RPBE-D3//r²SCAN+rVV10 gives CH4 adsorbed on bare wurtzite ZnO(10-10) (coverage 0.75 per nm², intact) a ΔE$_{ads}$ (negative means binding) of -0.30 eV.